MACE-MPA-0 (machine-learned potential) gives LiCrAsCl [P3m1] a Hill-averaged shear modulus GH of 18.47 GPa, a Hill Young's modulus EH of 48.11 GPa, an elastic tensor component C11 of 68.11 GPa, an elastic tensor component C12 of 31.94 GPa, an elastic tensor component C13 of 23.33 GPa and an elastic tensor component C33 of 72.35 GPa. PBEsol gives wurtzite aluminium arsenide a Hill-averaged shear modulus GH of 38.00 GPa, a Hill Young's modulus EH of 97.02 GPa, an elastic tensor component C11 of 128.4 GPa, an elastic tensor component C12 of 50.69 GPa and an elastic tensor component C13 of 36.53 GPa. Experimentally, AlAs (F-43m) has a shear modulus of 42.4 GPa and a Young's modulus of 116 GPa.